Task: estimate the r²SCAN result for H at an interstitial site paired with a substitutional Al impurity at the La site in hexagonal La2O3 (defect charge of -1) (remark: such values missed their lab check).
Answer: initial-state O 1s BE shift vs. pristine bulk (one atom, 3.7 Å from defect center) -0.41 eV, initial-state O 1s BE shift vs. pristine bulk (one atom, 4.0 Å from defect center) -0.14 eV, average change in oxygen 1s binding energy from its perfect-crystal value for 2 atoms 4.1 Å from the defect center (initial-state approximation) -0.11 eV, initial-state O 1s BE shift vs. pristine bulk (one atom, 4.9 Å from defect center) -0.04 eV, initial-state O 1s BE shift vs. pristine bulk (one atom, 5.4 Å from defect center) -0.15 eV and initial-state O 1s BE shift vs. pristine bulk (one atom, 5.5 Å from defect center) -0.37 eV

Q: What does r²SCAN give for substitutional Mn on Al sites at the RhAl(110)/O-terminated α-quartz SiO2(0001) coincidence interface (site of lowest segregation energy, one solute atom per 1.25 nm², near-coincidence match of 10:6 surface cells, in-plane rotation 0°, misfit accommodated by straining SiO2 0.9% and -1.1%) (remark: an idealized interface, with no sites tried inside the SiO2; the partner has distorted)?
A: The r_min(Mn–O) measured from the solute is 2.03 Å, the r_min(Mn–Rh) measured from the solute is 2.58 Å, the atoms-in-molecules (AIM) charge of the Mn solute atom is 1.00 e, the m_Hirshfeld of the Mn solute is 3.98 μ_B and the V_Vor(Mn solute) is 14.4 Å3.

Q: What does PBEsol on r2SCAN geometries give for vacancy-mediated Ir diffusion in RuSi [Pm-3m, no. 221] (occupying the Si lattice site, associated with a missing Si atom) (remark: the same calculation in r2SCAN missed its lab check; an upper bound)?
A: The activation energy of diffusion at a fixed vacancy concentration is 1.72 eV.

Q: What does RPBE//r2SCAN+rVV10 give for the ligand transfer F* + Zn(CH3)2 → CH3* + ZnF(CH3), which hands CH3 to a top Ga atom (originally bonded to 3 F and 2 O) on fluorinated beta-Ga2O3(010), 11.6 F/nm² (1.37 nm² supercell) (remark: r2SCAN+rVV10 missed its lab check on barriers; no saddle was found; the product has a lower form; the surface is metastable, as it has a lower form)?
A: The overall barrier including desorption (largest rise from any state to a later one) is 0.70 eV.

Task: estimate the harmonic transition-state theory on optB88-vdW//rev-vdW-DF2 result for the reaction Rh(cyclo[CCH2CH2CHCHCH2CH2CH])* → Rh* + cyclo[CCH2CH2CHCHCH2CH2CH]* on Rh(211) precovered with 15.0 O per nm² (supercell area of 1.07 nm²) (remark: the same calculation in rev-vdW-DF2 missed its lab check on clean surfaces' barriers; the surface itself rearranges; the layer rearranges into a higher form than its reference, and a lower one may exist; the search may have missed a lower arrangement of the layer; a lower path may have been missed; only an estimate, as no saddle converged).
Answer: common logarithm of the rate constant of the back reaction in s⁻¹ per site, at 300 °C and unit coverages 4.8

Task: estimate the r²SCAN result for H interstitial near the amorphous La2O3/amorphous SiO2 interface (depth of 5.3 Å in amorphous La2O3 from interface 2, 1 O neighbor(s) in charge state +1, 3 La neighbor(s) in charge state -1) (remark: one site in one model; the H stays a proton, with its electrons on the stack's own atoms; not converged with the cell's size; the same calculation in HSE06 missed its lab check).
Answer: effective correlation energy U_eff at charge state 0 -1.91 eV

Q: What does HSE06 on r2SCAN geometries give for a Zn atom (neighbours O at 1.91, 1.99 and 2.11 Å; H at 1.63 Å; nearest metal Zn at 2.67 Å; 1.63 Å from the defect) at an O vacancy holding one H (charge +1; as H on metal; the missing O was bonded to 1 In and 3 Zn; nearest metals Zn at 1.9 Å, Zn at 1.9 Å, In at 2.4 Å, Zn at 2.8 Å and In at 3.0 Å) in a-InZnO (In:Zn = 1:2) (remark: such values missed their lab check; a learned potential made the glass; includes a lasting rearrangement of the glass)?
A: The ⁶⁷Zn quadrupolar coupling constant C_Q is 22.3 MHz and the EFG asymmetry parameter η is 0.63.

Task: estimate the HSE06 result for Ca on Al's site next to Mg on Al's site in α-Al2O3 [R-3c] (charge -1, spin 1/2, about C1 symmetry, nucleus: Al with 6 O at 1.82 to 1.98 Å, 1.92 Å from the atom with the most spin) (remark: the isotropic part lacks core polarization).
Answer: smallest-magnitude principal value of the ²⁷Al hyperfine tensor -15.7 MHz, intermediate-magnitude principal component of A(²⁷Al) -17.0 MHz and largest-magnitude principal value of the ²⁷Al hyperfine tensor -18.0 MHz

Q: What does G0W0@ωB97X-D3(BJ)//ωB97X-D3(BJ) give for gaseous Li(OH) (name: hydroxolithium) (remark: not checked against measurements)?
A: The ionisation energy of occupied level 2, counted from the highest, degenerate levels grouped is 14.0 eV and the ionisation energy of occupied level 3, counted from the highest, degenerate levels grouped is 27.4 eV.

Task: estimate the ωB97M-V//ωB97X-D3(BJ) result for BH2(NiPr2) → BH(NiPr2) + H (gas phase) (remark: not checked against measurements).
Answer: BDE(0 K) 4.55 eV

Task: estimate the PBEsol result for the band of the symmetric Ti-F stretch of F bonded to three Ti (mixed with the motion of the slab's own bonds; the lower in wavenumber of 2 such; 11 modes per cell) on TiN(111), with a full layer of F in the places of the next N (0.9 nm² surface cell) (remark: such values missed their lab check in r2SCAN+rVV10; an idealized termination; less sure, as it couples to atoms that were held).
Answer: intensity-weighted average harmonic wavenumber 413 cm^-1

Task: estimate the PBEsol on HSE06 geometries result for a substitutional Zn impurity at the In site paired with a substitutional Ga impurity at the In site in cubic In2O3 (charge 0, spin 1/2, on the In site with 6 O at a mean 2.18 Å and the In site with 6 O at a mean 2.19 Å, about C1 symmetry, nucleus: In with 6 O at 2.13 to 2.31 Å, 2.31 Å from the atom with the most spin) (remark: a lower, rearranged state exists).
Answer: NQCC of ¹¹⁵In 149 MHz and ∫(ρ↑ − ρ↓) dV over the atom's Voronoi cell -0.004 electrons

Q: What does ωB97X-D3(BJ) give for the gas-phase protolysis TiCpCl3 + HI → TiCl3I + CpH?
A: The r(Ti–C) of the reacting bond in the first reactant is 2.32 Å, the BO_Mayer(Ti–C) of the reacting bond in reactant 1 is 2.13, the Hirshfeld charge q_Ti in reactant 1 is 0.35 e, the d(H–I) of the reacting bond in the second reactant is 1.61 Å and the Mayer bond order (MBO) of the reactive H–I bond in the second reactant is 0.99.

Q: What does r²SCAN give for Ni-site Al at the NiSi2(111)–TiN(111) coincidence interface with Si and N terminations, respectively (1 solute per 0.88 nm², 7:12 surface unit cell match, twist angle 10.9°, TiN strain -2.8% and -2.8%) (remark: not checked against measurements; an idealized interface, with no sites tried inside the TiN; may not be fully relaxed; the conductor would break within itself first; the fracture surfaces are metastable)?
A: The E_FS^seg, bulk NiSi2 substitutional site to NiSi2 fracture surface (negative if bound) is -3.31 eV.

Task: estimate the HSE06 on r2SCAN geometries result for a Ga atom (neighbours O at 1.84, 1.88 and 1.94 Å; H at 1.60 Å; nearest metal Ga at 2.86 Å; 1.6 Å from the defect) at an O vacancy holding two H (charge 0; as two H on metals; the missing O was bonded to 2 Ga and 1 Zn; nearest metals Ga at 2.0 Å, Zn at 2.0 Å, Ga at 2.3 Å, Ga at 3.2 Å and Ga at 3.2 Å) in a-GaZnO (Ga:Zn = 2:1) (remark: such values missed their lab check; a learned potential made the glass).
Answer: quadrupole interaction constant C_Q of the ⁷¹Ga nucleus -17.0 MHz and EFG asymmetry parameter η 0.57

Q: What does PBEsol give for the band of the bend of SiH bonded to three Si (6 modes per cell) beside the reacting site before the step SiHCl3(g) → SiHCl2* + Cl* (at two bonded surface atoms (bare Si and bare Si)) on otherwise H-terminated Si(110) (1.3 nm² surface cell)?
A: The intensity-weighted average harmonic wavenumber is 585 cm^-1.

Task: estimate the r2SCAN+rVV10 result for the etch step (*Ge)2GeBr2 + HCl(g) → (*Ge)GeBr2Cl + *GeH (HCl breaking the Ge-Ge back bond; once the site has reacted with 1 Br2) on Ge(111):Br with one Br per top Ge (1.25 nm² supercell) (remark: an adsorbed atom starts beneath the surface; includes the strain of a crowded layer; other bonds change too; the saddle covers only a later part of the step).
Answer: ZPE correction to the activation energy (from the start of the reaction path) -0.06 eV and ZPE correction to the transition-state energy (vs. separated reactants) -0.04 eV

Q: What does r²SCAN give for the (110) surface of AlP [F-43m, no. 216] (19.4 Å thick slab, relaxed (1×1) surface cell, cleaved between planes 1.94 Å apart, both surfaces terminated by Al and P, Al atom 0.61 Å below the topmost atom)?
A: The outward relaxation relative to the bulk-terminated position is -0.44 Å, the lateral displacement relative to the bulk-terminated position is 0.38 Å, the net Bader charge is 2.02 e and the closest Al-P contact is 2.311 Å.

Q: What does r²SCAN give for vacancy-mediated Pd diffusion in Al2Pt [Fm-3m, no. 225] (at an Al lattice site with a paired Al vacancy, rich limits bounded by the pure elements or by spontaneously forming vacancies, no competing compounds included) (remark: this method missed its lab check; diffusion in real samples may be far faster)?
A: The activation energy of diffusion with equilibrium vacancies, Pt-rich is 1.91 eV and the activation energy of diffusion with equilibrium vacancies, Al-rich is 3.36 eV.

Q: What does r²SCAN give for C trapped at a vacancy of Si in Mo3Si [Pm-3n] (C next to 6 Mo) (remark: not checked against measurements)?
A: The binding energy of interstitial carbon to the vacancy excluding ZPE (positive for attraction) is 2.62 eV and the binding energy E_b between the vacancy and the C interstitial (zero-point vibrations included, positive if binding is favourable) is 2.68 eV.

Task: estimate the r2SCAN on HSE06 geometries result for a vacancy of N next to interstitial H in BN [F-43m] (charge +1, spin 1/2, about C3v symmetry, nucleus: B with 4 N at 1.55 to 1.56 Å, 3.51 Å from the atom with the most spin, mean of 3 alike).
Answer: e²qQ/h for ¹¹B -0.08 MHz and ∫(ρ↑ − ρ↓) dV over the atom's Voronoi cell 0.007 electrons

Q: What does LAK ΔSCF on r2SCAN geometries give for the O atom (of those within 4 Å) whose 1s level changes most at an O vacancy holding one H (charge +1) in amorphous Ga-Zn oxide (Ga:Zn = 1:5) (remark: not checked against measurements; a learned potential made the glass; without the cell's charged background, about 0.2 eV higher per unit of positive charge; some sites include a lasting rearrangement of the glass)?
A: The O 1s BE shift vs. the defect-free film's O mean (average of 22 sites) is 0.16 eV, the lowest O 1s core-level shift among 22 sites, relative to the mean O 1s binding energy of the defect-free film is -0.63 eV, the O 1s chemical shift with respect to the average O 1s binding energy in the defect-free film, highest of 22 sites is 0.94 eV, the chemical shift of the O 1s binding energy with respect to its average in the defect-free film, averaged over the 7 O atoms bound to 1 Ga and 2 Zn is -0.08 eV, the chemical shift of the O 1s binding energy with respect to its average in the defect-free film, averaged over the 7 O atoms bound to 1 Ga and 3 Zn is 0.62 eV and the mean O 1s core-level binding-energy shift over the 4 sites bonded to 3 Zn (relative to the O mean in the defect-free film) is -0.47 eV.

Q: What does PBEsol on r2SCAN geometries give for an extra Rh atom in amorphous SrTiO3 (charge +3, Fermi level at mid-gap, mean over cells' lowest sites) (remark: not checked against measurements; a learned potential made the glass)?
A: The heat of solution relative to bulk Rh is 2.17 eV and the E_sol vs. isolated Rh atom is -4.51 eV.

Q: What does ωB97M-V//ωB97X-D3(BJ) give for gaseous PtH(cod) (name: (1,5-cyclooctadiene)hydridoplatinum) (remark: not checked against measurements)?
A: The adiabatic ionization potential is 6.09 eV.